First-principles data

* Ag$_{3}$TeSe$_{3}$F in R3m: M06-HF median energy of the optical transitions 10.99 eV
* MoNi2Si2 in P4/mbm, (100) surface, 6.7 Å film: r2SCAN mean distance to the nearest neighbour 2.354 Å, distance between the film's outermost nuclei 5.423 Å, shortest distance between two atoms 2.256 Å
* Zr$_{6}$Bi$_{2}$As in P31m, antimony substitutional on bismuth (SbBi), substituted fraction x = 1/6: PBEsol density of states within about 0.4 eV of the Fermi level 0.841 states/eV per atom
* Zr$_{6}$IrTeSe in P$\bar{6}$2c: PET-OMat-S (machine-learned potential) transverse speed of sound in a polycrystal 2.351 km/s, elastic Debye temperature 283.7 K
* Pt$_{2}$PdSe$_{6}$ in P$\bar{3}$1m: PBEsol calculated band gap 0.00 eV
* BaMgS$_{2}$(100) slab in Pnma, 3.6 Å thick film: r2SCAN surface energy 0.60 J/m2
* CdIn$_{2}$GeAs$_{4}$(100) slab in I$\bar{4}$2m, 9.0 Å thick film: PBEsol+D3 electron affinity 4.33 eV
* PtPdTe$_{2}$Se$_{2}$ in Pc: HSE06 (remark: doubtful: it includes the strain energy of another functional's geometry) formation energy -0.29 eV/atom